DFT results

optPBE-vdW run on Nb8NiPt3 (space group C2/m) finished: density of electronic states g(E) within roughly 0.4 eV on either side of the Fermi level = 0.825 states/eV per atom, enthalpy of mixing ΔH_mix from the Fmmm end members Nb2Pt and Nb2Ni = -4.018 meV per atom